First-principles data

| Compound | Space group | Functional | Average volume per atom [Å³ per atom] |
|---|---|---|---|
| IrRh3Al12 | #44 | PET-MAD-S 1.6 (machine-learned potential) | 15.3 |